DFT results

r2SCAN gives monoclinic In4HgSeTeS (space group P2/m) (1 + 1 superlattice) a mean distance from Te to its 6 nearest neighbours of 3.050 Å and a mean distance from S to its 6 nearest neighbours of 2.918 Å.